DFT results

* bare TiN(100) slab, reaction [C6H6N]* + TiI4 → I* + [C6H6N]TiI3* at a full inhibitor layer of aniline (bound by aniline → C6H6N* + ½ H2; 4.5 per nm²), slab cell with a surface area of 1.78 nm²: rev-vdW-DF2//r2SCAN+rVV10 (remark: not checked against measurements; a higher saddle may lie on the way; from a constrained structure, not a true saddle) transition-state energy relative to the separated reactants 1.95 eV, surface reaction barrier starting from the adsorbed state 2.40 eV
* a-HfO$_{2}$ with an OH site density of 6.7 sites/nm², reaction [C4H9S]* + HfCpCl3 → Cl* + [C4H9S]Hf(C5H5)Cl2 (HfCpCl3 = trichloro(cyclopentadienyl)hafnium) at a full inhibitor layer of butanethiol (bound by BuSH + OH* → C4H9S* + H2O; 3.3 per nm²), less one molecule per cell,, slab cell with a surface area of 1.19 nm²: ωB97M-V//r2SCAN+rVV10 (remark: not checked against measurements; one patch of a glass that a learned potential made) net reaction energy with reactants and products at infinite separation 0.60 eV
* bare W(110), MoO2Cl2 adsorbed on a full inhibitor layer of aniline (bound by aniline → C6H6N* + ½ H2; 2.7 per nm²), less one molecule per cell,, 1.48 nm² cell: transition-state theory on r2SCAN+rVV10 (remark: not checked against measurements; with estimated vibrations) Arrhenius desorption activation energy of the intact molecule at 400 °C 5.60 eV, log10 A (s⁻¹), molecular desorption, 400 °C 18.0, log10 of the rate coefficient for molecular desorption in s⁻¹ at 250 °C -36.0, log10 of the rate coefficient for molecular desorption in s⁻¹ at 400 °C -23.9, log10 of the rate coefficient for molecular desorption in s⁻¹ at 550 °C -16.3
* pristine Ru(0001), reaction Si(OH)(OtBu)3 → C12H27O4Si* + H* (by O-H scission; Si(OH)(OtBu)3 = tris(tert-butoxy)(hydroxy)silane) at a full inhibitor layer of aniline (bound by aniline → C6H6N* + ½ H2; 1.9 per nm²), slab cell with a surface area of 1.57 nm²: r2SCAN+rVV10 transition-state Bader charge of the reacting O atom -1.44 e, transition-state Bader charge of the reacting H atom 0.11 e
* a-SiO$_{2}$ with an OH site density of 4.1 sites/nm², reaction O-H* + Ir(MeCp)(chd) → O-Ir(MeCp)(chd·H)* (Ir(MeCp)(chd) = (1,3-cyclohexadiene)(methylcyclopentadienyl)iridium) at a full inhibitor layer of (dimethylamino)trimethylsilane (bound by SiMe3(NMe2) + H* → SiC3H9* + C2H7N; 2.8 per nm²), in-plane cell area 1.45 nm², pressure of the gas 10 Pa: transition-state theory on HSE06-D3(BJ)//r2SCAN+rVV10 (remark: not checked against measurements; from a constrained structure, not a true saddle; one patch of a glass that a learned potential made; the final products' energy is unknown; the slab has a lower form; with estimated vibrations) log10 of the net turnover frequency in s⁻¹ at 150 °C, neglecting competing reactions -61.9, log10 of the net turnover frequency in s⁻¹ at 250 °C, neglecting competing reactions -50.4, log10 of the net turnover frequency in s⁻¹ at 350 °C, neglecting competing reactions -42.6
* β-Si3N4(0001) with 6.0 OH and 6.0 NH per nm², carrying the product of O-H* + Ru(cymene)(chd) → O-Ru(cymene)(chd·H)*, H2 adsorbed, slab cell with a surface area of 1.50 nm²: transition-state theory on rev-vdW-DF2//r2SCAN+rVV10 (remark: not checked against measurements; the slab has a lower form) log10 of the rate coefficient for molecular desorption in s⁻¹ at 450 °C 13.1
* pristine Cu(111), HfCl4 adsorbed on a full inhibitor layer of octylphosphonic acid (bound by OctPO3H2 → PC8H18O3* + ½ H2; 5.4 per nm²), in-plane cell area 1.48 nm², pressure of the gas 10 Pa: transition-state theory on optB88-vdW//r2SCAN+rVV10 (remark: not checked against measurements; with estimated vibrations) log10 of the equilibrium site occupancy (fraction of sites) by the intact molecule at 250 °C, neglecting reactions -9.2
* chlorine-passivated Si$_{0.5}$Ge$_{0.5}$(100)-(2×1) surface with a single Cl on every dimer atom, Si3H8 adsorbed, in-plane cell area 1.22 nm², pressure of the gas 10 Pa: transition-state theory on r2SCAN+rVV10 (remark: not checked against measurements; one random arrangement of the alloy) log10 of the equilibrium site occupancy (fraction of sites) by the intact molecule at 250 °C, neglecting reactions -9.8
* hydroxylated hexagonal La2O3(0001), with 10.0 OH per nm², reaction [C4H9S]* + MoO2Cl2 → Cl* + [C4H9S]MoO2Cl at a full inhibitor layer of butanethiol (bound by BuSH + OH* → C4H9S* + H2O; 5.8 per nm²), 1.20 nm² cell, gas at 10 Pa: transition-state theory on rev-vdW-DF2//r2SCAN+rVV10 (remark: not checked against measurements; from a constrained structure, not a true saddle; the constraint may raise the top; the slab has a lower form; the surface has many forms, and lower ones may exist; with estimated vibrations) Arrhenius E$_{a}$ of the reaction from the adsorbed state at 400 °C 1.55 eV, log k (base 10, k in s⁻¹) for the surface reaction from the adsorbed state at 400 °C -0.4, lg of the reactive collision probability at the surface at 400 °C -16.0
* amorphous MoO3 with 4.1 OH per nm² (a model of molybdenum's native oxide), carrying the product of Ru(dmbd)(CO)3 → Ru(dmbd)(CO)2* + CO, reaction Ru(dmbd)(CO)2* + H2 → Ru(dmbd)(CO)(H2)* + CO, 1.46 nm² cell: optB88-vdW//r2SCAN+rVV10 (remark: not checked against measurements; from a constrained structure, not a true saddle; its electronic state is in doubt; one patch of a glass that a learned potential made; the precursor's own reaction is doubtful) surface reaction barrier starting from the adsorbed state 1.08 eV, transition-state energy relative to the separated reactants 1.17 eV
* bare cubic TaN(100), distorted, reaction HfCl4 → HfCl3* + Cl* at a full inhibitor layer of ethanol (bound by EtOH → C2H5O* + ½ H2; 7.8 per nm²), slab cell with a surface area of 1.54 nm²: optB88-vdW//r2SCAN+rVV10 (remark: not checked against measurements; from a constrained structure, not a true saddle; its electronic state is in doubt; the ideal slab's distortion is peculiar to this cell) transition-state energy relative to the separated reactants 3.17 eV, surface reaction barrier starting from the adsorbed state 3.65 eV